Relaxed structures from a DFT study of Li on Ga's site at the perfect basal screw dislocation in GaN (P63mc)

They can include metastable forms and reference structures, such as a clean host or a free molecule. Learned potentials proposed many of the starting structures, and made any amorphous part.

The defect in the perfect supercell (Ga287LiN288, charge -1, net moment 1 μB), relaxed in r2SCAN:
576
Lattice="16.5425 -15.5511 0 16.5425 15.5511 0 0 0 12.7345" pbc="T T T"
N 18.379 -13.395 0
Ga 14.7 -12.973 0
N 14.697 -11.013 0
N 20.225 -11.012 0
Ga 12.86 -10.376 0
Ga 18.378 -10.393 0
N 12.861 -8.421 0
N 18.379 -8.431 0
N 23.896 -8.421 0
Ga 9.183 -7.78 0
Ga 14.7 -7.786 0
Ga 20.216 -7.79 0
N 9.186 -5.828 0
N 14.701 -5.831 0
N 20.216 -5.834 0
N 25.732 -5.829 0
Ga 7.345 -5.184 0
Ga 12.862 -5.192 0
Ga 18.378 -5.195 0
Ga 23.894 -5.192 0
N 7.35 -3.234 0
N 12.865 -3.238 0
N 18.378 -3.241 0
N 23.891 -3.238 0
N 29.403 -3.235 0
Ga 9.184 -2.596 0
Ga 14.702 -2.601 0
Ga 20.216 -2.602 0
Ga 25.731 -2.598 0
Ga 3.671 -2.549 0
N 3.759 -0.648 0
N 9.195 -0.643 0
N 14.704 -0.647 0
N 20.215 -0.648 0
N 25.724 -0.645 0
N 31.233 -0.641 0
Li 1.838 -0.204 0.001
Ga 7.345 -0.012 0.001
Ga 12.866 -0.007 0
Ga 18.378 -0.009 0
Ga 23.89 -0.007 0
Ga 29.41 -0.008 0
N 7.356 1.947 0
N 12.868 1.946 0
N 18.378 1.944 0
N 23.887 1.946 0
N 29.399 1.949 0
Ga 3.718 2.567 0
Ga 9.19 2.583 0
Ga 14.704 2.586 0
Ga 20.215 2.585 0
Ga 25.727 2.585 0
N 9.193 4.539 0
N 14.705 4.537 0
N 20.215 4.536 0
N 25.726 4.539 0
Ga 7.354 5.174 0
Ga 12.867 5.179 0.001
Ga 18.378 5.179 0
Ga 23.889 5.179 0
N 12.866 7.13 0.001
N 18.378 7.128 0
N 23.89 7.13 0
Ga 9.191 7.769 0
Ga 14.706 7.773 0
Ga 20.213 7.776 0
N 14.703 9.721 0
N 20.214 9.722 0
Ga 12.869 10.366 0.001
Ga 18.378 10.387 0
N 18.379 12.325 0
Ga 14.707 12.96 0
N 15.606 -13.602 1.596
Ga 17.437 -12.984 1.628
N 11.94 -11.011 1.592
N 17.454 -11.011 1.599
Ga 15.614 -10.38 1.593
Ga 21.141 -10.38 1.596
N 10.103 -8.42 1.592
N 15.619 -8.423 1.592
N 21.138 -8.423 1.592
Ga 11.942 -7.783 1.592
Ga 17.459 -7.79 1.591
Ga 22.976 -7.785 1.592
N 6.43 -5.829 1.592
N 11.943 -5.829 1.592
N 17.459 -5.834 1.592
N 22.974 -5.83 1.592
Ga 10.104 -5.189 1.592
Ga 15.621 -5.194 1.592
Ga 21.136 -5.194 1.592
Ga 26.653 -5.189 1.592
N 4.595 -3.239 1.595
N 10.108 -3.236 1.592
N 15.622 -3.24 1.592
N 21.134 -3.24 1.592
N 26.647 -3.236 1.592
Ga 6.424 -2.588 1.592
Ga 11.944 -2.599 1.592
Ga 17.459 -2.602 1.592
Ga 22.973 -2.6 1.592
Ga 28.49 -2.595 1.592
N 6.454 -0.64 1.606
N 11.95 -0.645 1.592
N 17.46 -0.648 1.592
N 22.97 -0.647 1.592
N 28.478 -0.643 1.592
Ga 4.583 -0.021 1.572
Ga 10.108 -0.007 1.592
Ga 15.622 -0.008 1.592
Ga 21.134 -0.008 1.592
Ga 26.646 -0.007 1.592
Ga 32.186 -0.021 1.592
N 4.607 1.949 1.601
N 10.112 1.948 1.593
N 15.623 1.945 1.592
N 21.133 1.944 1.592
N 26.643 1.948 1.592
Ga 6.439 2.579 1.596
Ga 11.948 2.585 1.592
Ga 17.46 2.585 1.592
Ga 22.97 2.586 1.592
Ga 28.484 2.584 1.592
N 6.438 4.539 1.593
N 11.949 4.539 1.592
N 17.46 4.536 1.592
N 22.97 4.538 1.592
Ga 10.111 5.178 1.592
Ga 15.623 5.18 1.592
Ga 21.133 5.18 1.592
Ga 26.646 5.178 1.592
N 10.11 7.131 1.592
N 15.623 7.13 1.592
N 21.133 7.13 1.592
Ga 11.949 7.772 1.592
Ga 17.461 7.777 1.591
Ga 22.969 7.773 1.592
N 11.947 9.723 1.592
N 17.461 9.722 1.591
Ga 15.626 10.371 1.591
Ga 21.131 10.371 1.59
N 15.617 12.312 1.591
Ga 17.461 13.002 1.59
N 0.875 -0.647 1.66
N 18.382 -13.602 3.195
Ga 14.694 -12.973 3.187
N 14.696 -11.013 3.186
N 20.219 -11.012 3.185
Ga 12.86 -10.376 3.185
Ga 18.38 -10.38 3.188
N 12.861 -8.421 3.184
N 18.379 -8.423 3.184
N 23.896 -8.42 3.184
Ga 9.184 -7.78 3.184
Ga 14.7 -7.786 3.185
Ga 20.217 -7.787 3.184
N 9.186 -5.828 3.184
N 14.701 -5.831 3.184
N 20.216 -5.832 3.184
N 25.732 -5.828 3.184
Ga 7.346 -5.186 3.183
Ga 12.862 -5.192 3.184
Ga 18.378 -5.195 3.184
Ga 23.894 -5.192 3.184
N 7.352 -3.236 3.185
N 12.865 -3.238 3.184
N 18.378 -3.241 3.184
N 23.891 -3.238 3.184
N 29.404 -3.235 3.185
Ga 3.671 -2.591 3.18
Ga 9.186 -2.596 3.184
Ga 14.702 -2.601 3.184
Ga 20.216 -2.602 3.184
Ga 25.731 -2.598 3.184
N 3.68 -0.641 3.189
N 9.2 -0.644 3.188
N 14.705 -0.647 3.184
N 20.215 -0.648 3.184
N 25.724 -0.645 3.184
N 31.22 -0.639 3.192
Ga 1.825 -0.021 3.16
Ga 7.357 -0.007 3.187
Ga 12.866 -0.007 3.184
Ga 18.378 -0.008 3.184
Ga 23.889 -0.007 3.184
Ga 29.4 -0.007 3.186
N 12.868 1.946 3.184
N 18.378 1.944 3.184
N 23.887 1.946 3.184
N 29.395 1.949 3.186
N 7.361 1.95 3.189
Ga 3.675 2.578 3.183
Ga 9.194 2.586 3.186
Ga 14.704 2.586 3.184
Ga 20.215 2.586 3.184
Ga 25.727 2.586 3.184
N 9.194 4.54 3.185
N 14.705 4.538 3.184
N 20.215 4.537 3.184
N 25.726 4.539 3.184
Ga 7.354 5.176 3.185
Ga 12.868 5.179 3.184
Ga 18.378 5.18 3.184
Ga 23.889 5.179 3.184
N 12.867 7.131 3.184
N 18.378 7.129 3.184
N 23.889 7.131 3.184
Ga 9.191 7.769 3.184
Ga 14.706 7.774 3.183
Ga 20.215 7.774 3.183
N 14.704 9.723 3.184
N 20.216 9.721 3.184
Ga 12.869 10.366 3.184
Ga 18.378 10.372 3.181
N 18.381 12.312 3.185
Ga 14.706 12.963 3.179
N 15.618 -13.603 4.776
Ga 17.46 -12.973 4.78
N 11.939 -11.011 4.777
N 17.457 -11.012 4.778
Ga 15.619 -10.379 4.776
Ga 21.138 -10.377 4.776
N 10.104 -8.42 4.776
N 15.62 -8.422 4.776
N 21.138 -8.421 4.776
Ga 11.942 -7.783 4.776
Ga 17.458 -7.787 4.776
Ga 22.976 -7.784 4.776
N 6.43 -5.828 4.776
N 11.944 -5.829 4.776
N 17.459 -5.832 4.776
N 22.974 -5.83 4.776
Ga 10.104 -5.189 4.776
Ga 15.62 -5.194 4.776
Ga 21.136 -5.193 4.776
Ga 26.653 -5.189 4.776
N 4.595 -3.235 4.777
N 10.109 -3.237 4.776
N 15.622 -3.24 4.776
N 21.134 -3.239 4.776
N 26.648 -3.236 4.776
Ga 6.429 -2.595 4.775
Ga 11.945 -2.599 4.776
Ga 17.459 -2.602 4.776
Ga 22.973 -2.6 4.776
Ga 28.489 -2.595 4.776
N 0.92 -0.639 4.791
N 6.438 -0.642 4.778
N 11.952 -0.646 4.777
N 17.46 -0.648 4.776
N 22.969 -0.647 4.775
N 28.475 -0.643 4.779
Ga 4.592 -0.008 4.771
Ga 10.113 -0.006 4.777
Ga 15.623 -0.008 4.776
Ga 21.133 -0.008 4.776
Ga 26.644 -0.006 4.777
Ga 32.167 -0.013 4.77
N 10.114 1.948 4.777
N 15.623 1.945 4.776
N 21.132 1.945 4.776
N 26.642 1.948 4.777
N 4.599 1.95 4.777
Ga 6.434 2.584 4.776
Ga 11.95 2.586 4.776
Ga 17.46 2.586 4.776
Ga 22.97 2.586 4.776
Ga 28.482 2.585 4.777
N 6.435 4.54 4.776
N 11.95 4.539 4.776
N 17.46 4.537 4.776
N 22.97 4.538 4.776
Ga 10.111 5.178 4.776
Ga 15.623 5.18 4.776
Ga 21.133 5.179 4.776
Ga 26.645 5.178 4.776
N 10.111 7.132 4.776
N 15.622 7.13 4.776
N 21.133 7.13 4.776
Ga 11.949 7.772 4.776
Ga 17.46 7.775 4.775
Ga 22.97 7.773 4.776
N 11.947 9.724 4.776
N 17.46 9.723 4.776
Ga 15.624 10.37 4.774
Ga 21.132 10.367 4.774
N 15.621 12.319 4.775
Ga 17.464 12.964 4.771
N 18.383 -13.599 6.367
Ga 14.701 -12.972 6.367
N 14.698 -11.013 6.368
N 20.218 -11.011 6.368
Ga 12.861 -10.376 6.368
Ga 18.378 -10.379 6.368
N 12.861 -8.421 6.368
N 18.379 -8.421 6.368
N 23.896 -8.42 6.368
Ga 9.184 -7.78 6.368
Ga 14.7 -7.785 6.368
Ga 20.217 -7.786 6.368
N 9.187 -5.828 6.368
N 14.701 -5.831 6.368
N 20.216 -5.831 6.368
N 25.732 -5.828 6.368
Ga 7.346 -5.186 6.368
Ga 12.863 -5.192 6.368
Ga 18.378 -5.194 6.368
Ga 23.894 -5.191 6.368
N 7.352 -3.235 6.368
N 12.866 -3.238 6.368
N 18.378 -3.24 6.368
N 23.89 -3.238 6.368
N 29.406 -3.234 6.368
Ga 3.673 -2.593 6.368
Ga 9.187 -2.597 6.368
Ga 14.703 -2.601 6.368
Ga 20.216 -2.601 6.368
Ga 25.73 -2.598 6.368
N 3.681 -0.641 6.368
N 9.194 -0.643 6.368
N 14.706 -0.647 6.368
N 20.215 -0.648 6.368
N 25.721 -0.645 6.368
N 31.24 -0.641 6.368
Ga 1.838 -0.008 6.368
Ga 7.352 -0.006 6.368
Ga 12.869 -0.007 6.368
Ga 18.378 -0.008 6.368
Ga 23.887 -0.007 6.368
Ga 29.406 -0.008 6.368
N 7.357 1.95 6.368
N 12.869 1.946 6.368
N 18.378 1.944 6.368
N 23.886 1.946 6.368
N 29.401 1.948 6.368
Ga 3.677 2.582 6.368
Ga 9.192 2.586 6.368
Ga 14.705 2.586 6.368
Ga 20.215 2.585 6.368
Ga 25.725 2.586 6.368
N 9.193 4.54 6.368
N 14.705 4.538 6.368
N 20.215 4.537 6.368
N 25.725 4.54 6.368
Ga 7.353 5.176 6.368
Ga 12.868 5.18 6.368
Ga 18.378 5.18 6.368
Ga 23.888 5.179 6.368
N 12.867 7.132 6.368
N 18.378 7.13 6.368
N 23.889 7.131 6.368
Ga 9.191 7.77 6.368
Ga 14.706 7.775 6.368
Ga 20.215 7.774 6.368
N 14.704 9.725 6.368
N 20.216 9.723 6.368
Ga 12.868 10.366 6.368
Ga 18.378 10.369 6.368
N 18.379 12.316 6.368
Ga 14.707 12.959 6.368
N 0.92 -0.639 7.945
N 15.618 -13.603 7.959
Ga 17.46 -12.973 7.955
N 11.939 -11.011 7.958
N 17.457 -11.012 7.957
Ga 15.619 -10.379 7.959
Ga 21.138 -10.377 7.959
N 10.104 -8.42 7.959
N 15.62 -8.422 7.959
N 21.138 -8.421 7.959
Ga 11.942 -7.783 7.959
Ga 17.458 -7.787 7.959
Ga 22.976 -7.784 7.96
N 6.43 -5.828 7.96
N 11.944 -5.829 7.959
N 17.459 -5.832 7.96
N 22.974 -5.83 7.96
Ga 10.104 -5.189 7.96
Ga 15.62 -5.194 7.96
Ga 21.136 -5.194 7.96
Ga 26.653 -5.189 7.96
N 4.595 -3.235 7.958
N 10.109 -3.237 7.959
N 15.622 -3.24 7.96
N 21.134 -3.24 7.96
N 26.648 -3.236 7.959
Ga 6.429 -2.595 7.96
Ga 11.945 -2.599 7.959
Ga 17.459 -2.602 7.96
Ga 22.973 -2.6 7.96
Ga 28.489 -2.595 7.96
N 6.438 -0.642 7.957
N 11.952 -0.646 7.958
N 17.46 -0.648 7.96
N 22.969 -0.647 7.96
N 28.475 -0.643 7.956
Ga 4.592 -0.008 7.964
Ga 10.113 -0.006 7.958
Ga 15.623 -0.008 7.96
Ga 21.133 -0.008 7.96
Ga 26.644 -0.006 7.958
Ga 32.167 -0.013 7.965
N 10.114 1.948 7.958
N 15.623 1.945 7.96
N 21.132 1.945 7.96
N 26.642 1.948 7.958
N 4.599 1.95 7.958
Ga 6.434 2.584 7.959
Ga 11.95 2.586 7.959
Ga 17.46 2.586 7.96
Ga 22.97 2.586 7.96
Ga 28.482 2.585 7.958
N 6.435 4.54 7.959
N 11.95 4.539 7.959
N 17.46 4.537 7.96
N 22.97 4.538 7.96
Ga 10.112 5.178 7.959
Ga 15.623 5.18 7.96
Ga 21.133 5.179 7.96
Ga 26.645 5.178 7.959
N 10.111 7.132 7.959
N 15.622 7.13 7.959
N 21.133 7.13 7.959
Ga 11.949 7.772 7.96
Ga 17.46 7.775 7.96
Ga 22.97 7.773 7.96
N 11.947 9.724 7.96
N 17.46 9.723 7.96
Ga 15.624 10.37 7.961
Ga 21.132 10.367 7.961
N 15.621 12.319 7.96
Ga 17.464 12.964 7.964
N 18.382 -13.602 9.54
Ga 14.694 -12.973 9.549
N 14.696 -11.013 9.549
N 20.219 -11.012 9.55
Ga 18.38 -10.38 9.547
N 3.68 -0.641 9.546
N 9.2 -0.644 9.547
N 31.22 -0.639 9.543
Ga 7.357 -0.007 9.548
Ga 29.4 -0.007 9.549
N 7.361 1.95 9.546
N 29.395 1.949 9.549
Ga 9.194 2.586 9.55
Ga 12.86 -10.376 9.55
N 12.861 -8.421 9.551
N 18.379 -8.423 9.551
N 23.896 -8.42 9.551
Ga 9.184 -7.78 9.551
Ga 14.7 -7.786 9.551
Ga 20.217 -7.787 9.551
N 9.186 -5.828 9.551
N 14.701 -5.831 9.551
N 20.216 -5.832 9.552
N 25.732 -5.828 9.551
Ga 7.346 -5.186 9.553
Ga 12.862 -5.192 9.552
Ga 18.378 -5.195 9.552
Ga 23.894 -5.192 9.551
N 7.352 -3.236 9.551
N 12.865 -3.238 9.552
N 18.378 -3.241 9.552
N 23.891 -3.238 9.551
N 29.404 -3.235 9.551
Ga 3.671 -2.591 9.555
Ga 9.186 -2.596 9.551
Ga 14.702 -2.601 9.552
Ga 20.216 -2.602 9.552
Ga 25.731 -2.598 9.551
N 14.705 -0.647 9.551
N 20.215 -0.648 9.552
N 25.724 -0.645 9.551
Ga 1.824 -0.021 9.575
Ga 12.866 -0.007 9.552
Ga 18.378 -0.008 9.552
Ga 23.889 -0.007 9.551
N 12.868 1.946 9.551
N 18.378 1.944 9.551
N 23.888 1.946 9.551
Ga 3.675 2.578 9.552
Ga 14.704 2.586 9.551
Ga 20.215 2.586 9.552
Ga 25.727 2.586 9.551
N 9.194 4.54 9.551
N 14.705 4.538 9.551
N 20.215 4.537 9.551
N 25.726 4.539 9.551
Ga 7.354 5.176 9.551
Ga 12.868 5.179 9.552
Ga 18.378 5.18 9.552
Ga 23.889 5.179 9.551
N 12.867 7.131 9.551
N 18.378 7.129 9.552
N 23.889 7.131 9.551
Ga 9.191 7.769 9.551
Ga 14.706 7.774 9.552
Ga 20.215 7.774 9.552
N 14.704 9.723 9.551
N 20.216 9.721 9.551
Ga 12.869 10.366 9.552
Ga 18.378 10.372 9.555
N 18.381 12.313 9.55
Ga 14.706 12.963 9.556
N 15.606 -13.602 11.139
Ga 17.437 -12.984 11.107
N 11.94 -11.011 11.143
N 17.454 -11.011 11.136
Ga 15.614 -10.38 11.142
Ga 21.141 -10.38 11.139
N 10.103 -8.42 11.143
N 15.619 -8.423 11.143
N 21.138 -8.423 11.143
Ga 11.942 -7.783 11.143
Ga 17.459 -7.79 11.144
Ga 22.976 -7.785 11.143
N 6.43 -5.829 11.143
N 11.943 -5.829 11.143
N 17.459 -5.834 11.143
N 22.974 -5.83 11.143
Ga 10.104 -5.189 11.143
Ga 15.621 -5.194 11.143
Ga 21.136 -5.194 11.143
Ga 26.653 -5.189 11.143
N 4.595 -3.239 11.14
N 10.108 -3.236 11.143
N 15.622 -3.24 11.143
N 21.134 -3.24 11.143
N 26.647 -3.236 11.143
Ga 6.424 -2.588 11.143
Ga 11.944 -2.599 11.143
Ga 17.459 -2.602 11.143
Ga 22.973 -2.6 11.143
Ga 28.49 -2.595 11.143
N 0.875 -0.647 11.076
N 6.454 -0.64 11.129
N 11.95 -0.645 11.143
N 17.46 -0.648 11.143
N 22.97 -0.647 11.143
N 28.478 -0.643 11.143
Ga 10.108 -0.007 11.143
Ga 15.622 -0.008 11.143
Ga 21.134 -0.008 11.143
Ga 26.646 -0.007 11.143
Ga 32.186 -0.021 11.143
N 4.607 1.949 11.134
N 10.112 1.948 11.143
N 15.623 1.945 11.143
N 21.133 1.944 11.143
N 26.643 1.948 11.143
Ga 6.439 2.579 11.139
Ga 11.948 2.585 11.143
Ga 17.46 2.585 11.143
Ga 22.97 2.586 11.143
Ga 28.484 2.584 11.143
N 6.438 4.539 11.142
N 11.949 4.539 11.143
N 17.46 4.536 11.143
N 22.97 4.538 11.143
Ga 10.111 5.178 11.143
Ga 15.623 5.18 11.143
Ga 21.133 5.18 11.143
Ga 26.646 5.178 11.143
N 10.11 7.131 11.143
N 15.623 7.13 11.143
N 21.133 7.13 11.144
Ga 11.949 7.772 11.143
Ga 17.461 7.777 11.145
Ga 22.969 7.773 11.143
N 11.947 9.723 11.143
N 17.461 9.722 11.145
Ga 15.626 10.371 11.145
Ga 21.131 10.371 11.145
N 15.617 12.312 11.144
Ga 17.461 13.002 11.146
Ga 4.583 -0.021 11.164
